Relaxed structures from a DFT study of Rh(CH2CHCH)(CO)2 adsorbed on Rh(100)

They can include metastable forms and reference structures, such as a clean host or a free molecule. Learned potentials proposed many of the starting structures, and made any amorphous part.

A slab (C5H4O2Rh81), relaxed in rev-vdW-DF2 with the first 48 atoms held:
92
Lattice="10.7803 0 0 0 10.7803 0 0 0 25" pbc="T T F"
Rh 0 0 6
Rh 2.695 0 6
Rh 5.39 0 6
Rh 8.085 0 6
Rh 0 2.695 6
Rh 2.695 2.695 6
Rh 5.39 2.695 6
Rh 8.085 2.695 6
Rh 0 5.39 6
Rh 2.695 5.39 6
Rh 5.39 5.39 6
Rh 8.085 5.39 6
Rh 0 8.085 6
Rh 2.695 8.085 6
Rh 5.39 8.085 6
Rh 8.085 8.085 6
Rh 1.347 1.347 7.906
Rh 4.043 1.347 7.906
Rh 6.738 1.347 7.906
Rh 9.433 1.347 7.906
Rh 1.347 4.043 7.906
Rh 4.043 4.043 7.906
Rh 6.738 4.043 7.906
Rh 9.433 4.043 7.906
Rh 1.347 6.738 7.906
Rh 4.043 6.738 7.906
Rh 6.738 6.738 7.906
Rh 9.433 6.738 7.906
Rh 1.347 9.433 7.906
Rh 4.043 9.433 7.906
Rh 6.738 9.433 7.906
Rh 9.433 9.433 7.906
Rh 0 0 9.811
Rh 2.695 0 9.811
Rh 5.39 0 9.811
Rh 8.085 0 9.811
Rh 0 2.695 9.811
Rh 2.695 2.695 9.811
Rh 5.39 2.695 9.811
Rh 8.085 2.695 9.811
Rh 0 5.39 9.811
Rh 2.695 5.39 9.811
Rh 5.39 5.39 9.811
Rh 8.085 5.39 9.811
Rh 0 8.085 9.811
Rh 2.695 8.085 9.811
Rh 5.39 8.085 9.811
Rh 8.085 8.085 9.811
Rh 1.335 1.346 11.747
Rh 4.045 1.348 11.723
Rh 6.752 1.336 11.748
Rh 1.341 4.042 11.729
Rh 4.041 4.035 11.712
Rh 6.745 4.041 11.726
Rh 1.348 6.732 11.725
Rh 4.04 6.731 11.711
Rh 6.73 6.738 11.72
Rh 9.43 6.74 11.738
Rh 1.35 9.438 11.726
Rh 4.046 9.438 11.717
Rh 6.743 9.427 11.737
Rh 9.436 1.346 11.762
Rh 9.432 4.048 11.752
Rh 9.428 9.439 11.761
Rh 2.723 -0.001 13.544
Rh 2.703 5.381 13.542
Rh 5.362 5.378 13.534
Rh 2.727 8.08 13.533
Rh 5.364 8.075 13.538
Rh 5.369 10.775 13.548
Rh 0.011 2.738 13.567
Rh 2.702 2.703 13.551
Rh 5.379 2.698 13.551
Rh 8.077 2.706 13.554
Rh 8.045 5.34 13.603
Rh 8.027 8.029 13.63
Rh 0.061 8.058 13.579
Rh 8.028 0.034 13.69
Rh 0.072 0.051 13.682
Rh 0.011 5.434 13.669
C 10.698 6.803 15.247
H 8.097 5.663 15.375
C 8.175 6.851 15.401
Rh 9.48 9.308 15.479
C 7.933 10.632 15.627
C 0.216 10.678 15.618
H 0.83 6.784 15.863
H 7.325 7.116 16.047
C 9.498 7.202 15.952
O 7.396 0.147 16.634
O 0.75 0.219 16.617
H 9.569 7.347 17.049

A slab (C5H4O2Rh81), relaxed in rev-vdW-DF2 with the first 48 atoms held:
92
Lattice="10.7803 0 0 0 10.7803 0 0 0 25" pbc="T T F"
Rh 0 0 6
Rh 2.695 0 6
Rh 5.39 0 6
Rh 8.085 0 6
Rh 0 2.695 6
Rh 2.695 2.695 6
Rh 5.39 2.695 6
Rh 8.085 2.695 6
Rh 0 5.39 6
Rh 2.695 5.39 6
Rh 5.39 5.39 6
Rh 8.085 5.39 6
Rh 0 8.085 6
Rh 2.695 8.085 6
Rh 5.39 8.085 6
Rh 8.085 8.085 6
Rh 1.347 1.347 7.906
Rh 4.043 1.347 7.906
Rh 6.738 1.347 7.906
Rh 9.433 1.347 7.906
Rh 1.347 4.043 7.906
Rh 4.043 4.043 7.906
Rh 6.738 4.043 7.906
Rh 9.433 4.043 7.906
Rh 1.347 6.738 7.906
Rh 4.043 6.738 7.906
Rh 6.738 6.738 7.906
Rh 9.433 6.738 7.906
Rh 1.347 9.433 7.906
Rh 4.043 9.433 7.906
Rh 6.738 9.433 7.906
Rh 9.433 9.433 7.906
Rh 0 0 9.811
Rh 2.695 0 9.811
Rh 5.39 0 9.811
Rh 8.085 0 9.811
Rh 0 2.695 9.811
Rh 2.695 2.695 9.811
Rh 5.39 2.695 9.811
Rh 8.085 2.695 9.811
Rh 0 5.39 9.811
Rh 2.695 5.39 9.811
Rh 5.39 5.39 9.811
Rh 8.085 5.39 9.811
Rh 0 8.085 9.811
Rh 2.695 8.085 9.811
Rh 5.39 8.085 9.811
Rh 8.085 8.085 9.811
Rh 4.043 1.339 11.724
Rh 6.742 1.345 11.726
Rh 1.346 1.355 11.747
Rh 9.439 1.352 11.735
Rh 4.043 4.037 11.735
Rh 6.74 4.035 11.723
Rh 9.434 4.04 11.727
Rh 1.344 6.745 11.744
Rh 4.047 6.746 11.727
Rh 6.742 6.742 11.718
Rh 9.441 6.729 11.729
Rh 1.351 9.434 11.741
Rh 4.027 9.416 11.748
Rh 6.736 9.433 11.723
Rh 9.448 9.423 11.734
Rh 1.351 4.042 11.757
Rh 2.707 0.02 13.55
Rh 5.391 2.684 13.549
Rh 5.427 5.389 13.54
Rh 8.073 5.39 13.545
Rh 8.079 8.085 13.549
Rh 10.771 10.76 13.543
Rh 5.393 0 13.554
Rh 2.709 2.701 13.587
Rh 8.068 2.692 13.554
Rh 2.77 5.406 13.585
Rh 10.713 5.397 13.555
Rh 5.412 8.088 13.552
Rh 10.734 8.09 13.602
Rh 8.076 10.772 13.553
Rh 10.74 2.619 13.719
Rh 2.728 8.098 13.697
Rh 1.238 4.274 15.46
H 0.49 7.487 15.519
C 1.481 8.018 15.496
C 0.485 2.323 15.584
C 2.701 5.735 15.592
C 2.625 7.18 15.724
H 1.464 8.991 15.993
H 3.555 5.291 16.134
H 3.458 7.648 16.266
O 0.479 1.526 16.453
C 0.137 4.936 16.806
O 10.206 5.386 17.595

A slab (C5H4O2Rh81), relaxed in rev-vdW-DF2 with the first 48 atoms held:
92
Lattice="10.7803 0 0 0 10.7803 0 0 0 25" pbc="T T F"
Rh 0 0 6
Rh 2.695 0 6
Rh 5.39 0 6
Rh 8.085 0 6
Rh 0 2.695 6
Rh 2.695 2.695 6
Rh 5.39 2.695 6
Rh 8.085 2.695 6
Rh 0 5.39 6
Rh 2.695 5.39 6
Rh 5.39 5.39 6
Rh 8.085 5.39 6
Rh 0 8.085 6
Rh 2.695 8.085 6
Rh 5.39 8.085 6
Rh 8.085 8.085 6
Rh 1.347 1.347 7.906
Rh 4.043 1.347 7.906
Rh 6.738 1.347 7.906
Rh 9.433 1.347 7.906
Rh 1.347 4.043 7.906
Rh 4.043 4.043 7.906
Rh 6.738 4.043 7.906
Rh 9.433 4.043 7.906
Rh 1.347 6.738 7.906
Rh 4.043 6.738 7.906
Rh 6.738 6.738 7.906
Rh 9.433 6.738 7.906
Rh 1.347 9.433 7.906
Rh 4.043 9.433 7.906
Rh 6.738 9.433 7.906
Rh 9.433 9.433 7.906
Rh 0 0 9.811
Rh 2.695 0 9.811
Rh 5.39 0 9.811
Rh 8.085 0 9.811
Rh 0 2.695 9.811
Rh 2.695 2.695 9.811
Rh 5.39 2.695 9.811
Rh 8.085 2.695 9.811
Rh 0 5.39 9.811
Rh 2.695 5.39 9.811
Rh 5.39 5.39 9.811
Rh 8.085 5.39 9.811
Rh 0 8.085 9.811
Rh 2.695 8.085 9.811
Rh 5.39 8.085 9.811
Rh 8.085 8.085 9.811
Rh 1.351 1.338 11.738
Rh 4.037 1.35 11.739
Rh 6.736 1.348 11.723
Rh 9.434 1.346 11.731
Rh 1.341 4.035 11.748
Rh 4.036 4.048 11.739
Rh 6.737 4.046 11.729
Rh 9.434 4.042 11.731
Rh 4.05 6.74 11.731
Rh 6.738 6.731 11.727
Rh 9.435 6.735 11.724
Rh 1.344 9.424 11.73
Rh 4.052 9.442 11.722
Rh 6.746 9.438 11.72
Rh 9.439 9.428 11.738
Rh 1.358 6.727 11.76
Rh 10.752 2.656 13.55
Rh 5.42 8.09 13.54
Rh 8.07 8.084 13.545
Rh 5.407 0.007 13.552
Rh 8.082 0.003 13.555
Rh 2.719 2.676 13.559
Rh 5.396 2.696 13.553
Rh 8.073 2.692 13.552
Rh 5.39 5.388 13.558
Rh 8.082 5.388 13.555
Rh 2.771 8.124 13.592
Rh 10.709 8.08 13.561
Rh 0.015 10.763 13.608
Rh 2.683 10.756 13.614
Rh 10.757 5.322 13.688
Rh 2.688 5.365 13.655
C 1.318 4.874 15.194
Rh 1.273 6.978 15.438
C 2.466 8.669 15.562
C 2.088 10.075 15.631
C 0.704 10.547 15.617
O 1.418 3.987 15.999
H 10.735 9.821 15.965
H 0.569 0.764 16.056
H 3.375 8.424 16.142
H 2.807 10.731 16.151
C 0.024 7.211 16.801
O 10 7.379 17.613

A slab (C5H4O2Rh81), relaxed in rev-vdW-DF2 with the first 48 atoms held:
92
Lattice="10.7803 0 0 0 10.7803 0 0 0 25" pbc="T T F"
Rh 0 0 6
Rh 2.695 0 6
Rh 5.39 0 6
Rh 8.085 0 6
Rh 0 2.695 6
Rh 2.695 2.695 6
Rh 5.39 2.695 6
Rh 8.085 2.695 6
Rh 0 5.39 6
Rh 2.695 5.39 6
Rh 5.39 5.39 6
Rh 8.085 5.39 6
Rh 0 8.085 6
Rh 2.695 8.085 6
Rh 5.39 8.085 6
Rh 8.085 8.085 6
Rh 1.347 1.347 7.906
Rh 4.043 1.347 7.906
Rh 6.738 1.347 7.906
Rh 9.433 1.347 7.906
Rh 1.347 4.043 7.906
Rh 4.043 4.043 7.906
Rh 6.738 4.043 7.906
Rh 9.433 4.043 7.906
Rh 1.347 6.738 7.906
Rh 4.043 6.738 7.906
Rh 6.738 6.738 7.906
Rh 9.433 6.738 7.906
Rh 1.347 9.433 7.906
Rh 4.043 9.433 7.906
Rh 6.738 9.433 7.906
Rh 9.433 9.433 7.906
Rh 0 0 9.811
Rh 2.695 0 9.811
Rh 5.39 0 9.811
Rh 8.085 0 9.811
Rh 0 2.695 9.811
Rh 2.695 2.695 9.811
Rh 5.39 2.695 9.811
Rh 8.085 2.695 9.811
Rh 0 5.39 9.811
Rh 2.695 5.39 9.811
Rh 5.39 5.39 9.811
Rh 8.085 5.39 9.811
Rh 0 8.085 9.811
Rh 2.695 8.085 9.811
Rh 5.39 8.085 9.811
Rh 8.085 8.085 9.811
Rh 1.35 1.337 11.729
Rh 4.049 1.344 11.731
Rh 6.737 1.355 11.742
Rh 1.331 4.035 11.749
Rh 4.042 4.044 11.724
Rh 6.74 4.038 11.747
Rh 1.34 6.739 11.727
Rh 4.048 6.738 11.734
Rh 6.742 6.737 11.733
Rh 9.437 6.726 11.742
Rh 1.342 9.432 11.723
Rh 4.048 9.429 11.719
Rh 6.74 9.435 11.723
Rh 9.432 9.435 11.725
Rh 9.442 1.362 11.751
Rh 9.434 4.045 11.752
Rh 2.689 5.421 13.521
Rh 0 8.11 13.548
Rh 2.699 8.094 13.544
Rh 2.706 10.746 13.543
Rh 0.002 10.758 13.549
Rh 2.736 2.644 13.577
Rh 5.374 2.716 13.635
Rh 8.077 2.694 13.563
Rh 5.372 5.383 13.609
Rh 8.064 5.405 13.558
Rh 5.394 8.091 13.553
Rh 8.079 8.096 13.553
Rh 5.399 10.764 13.555
Rh 8.08 10.778 13.554
Rh 10.738 2.641 13.686
Rh 10.721 5.475 13.724
Rh 1.528 4.055 15.437
C 3.285 2.886 15.541
C 0.18 2.498 15.594
C 4.657 3.368 15.642
C 5.021 4.786 15.615
C 0.116 5.553 15.686
H 4.218 5.484 15.904
H 3.116 1.94 16.086
H 5.976 5.014 16.109
H 5.355 2.712 16.189
O 10.713 2.03 16.646
O 10.525 6.107 16.655

A slab (C5H4O2Rh81), relaxed in rev-vdW-DF2 with the first 48 atoms held:
92
Lattice="10.7803 0 0 0 10.7803 0 0 0 25" pbc="T T F"
Rh 0 0 6
Rh 2.695 0 6
Rh 5.39 0 6
Rh 8.085 0 6
Rh 0 2.695 6
Rh 2.695 2.695 6
Rh 5.39 2.695 6
Rh 8.085 2.695 6
Rh 0 5.39 6
Rh 2.695 5.39 6
Rh 5.39 5.39 6
Rh 8.085 5.39 6
Rh 0 8.085 6
Rh 2.695 8.085 6
Rh 5.39 8.085 6
Rh 8.085 8.085 6
Rh 1.347 1.347 7.906
Rh 4.043 1.347 7.906
Rh 6.738 1.347 7.906
Rh 9.433 1.347 7.906
Rh 1.347 4.043 7.906
Rh 4.043 4.043 7.906
Rh 6.738 4.043 7.906
Rh 9.433 4.043 7.906
Rh 1.347 6.738 7.906
Rh 4.043 6.738 7.906
Rh 6.738 6.738 7.906
Rh 9.433 6.738 7.906
Rh 1.347 9.433 7.906
Rh 4.043 9.433 7.906
Rh 6.738 9.433 7.906
Rh 9.433 9.433 7.906
Rh 0 0 9.811
Rh 2.695 0 9.811
Rh 5.39 0 9.811
Rh 8.085 0 9.811
Rh 0 2.695 9.811
Rh 2.695 2.695 9.811
Rh 5.39 2.695 9.811
Rh 8.085 2.695 9.811
Rh 0 5.39 9.811
Rh 2.695 5.39 9.811
Rh 5.39 5.39 9.811
Rh 8.085 5.39 9.811
Rh 0 8.085 9.811
Rh 2.695 8.085 9.811
Rh 5.39 8.085 9.811
Rh 8.085 8.085 9.811
Rh 6.735 1.346 11.727
Rh 1.346 1.352 11.732
Rh 4.047 1.358 11.738
Rh 9.429 1.353 11.717
Rh 4.041 4.047 11.741
Rh 6.722 4.034 11.736
Rh 9.435 4.043 11.722
Rh 1.364 6.743 11.747
Rh 4.048 6.742 11.745
Rh 6.731 6.744 11.735
Rh 9.435 6.734 11.723
Rh 1.336 9.434 11.727
Rh 4.035 9.424 11.747
Rh 6.739 9.428 11.728
Rh 9.43 9.428 11.722
Rh 1.366 4.03 11.75
Rh 8.088 0.005 13.547
Rh 10.74 0.006 13.544
Rh 8.091 2.695 13.548
Rh 5.405 5.386 13.548
Rh 8.115 8.081 13.546
Rh 10.762 8.083 13.546
Rh 5.412 10.778 13.528
Rh 2.633 0.034 13.569
Rh 5.439 2.705 13.61
Rh 10.76 2.7 13.553
Rh 2.697 5.386 13.553
Rh 8.094 5.382 13.552
Rh 10.775 5.385 13.554
Rh 2.665 2.708 13.709
Rh 2.642 8.037 13.686
Rh 5.484 8.036 13.722
Rh 4.039 9.594 15.435
H 4.948 2.002 15.471
C 3.986 2.597 15.471
C 2.643 0.378 15.578
C 2.601 8.107 15.604
C 2.809 1.812 15.735
C 5.632 8.292 15.668
H 4.062 3.557 15.986
H 1.733 0.009 16.083
H 2.027 2.318 16.318
O 6.237 7.987 16.63
O 2.212 7.764 16.661
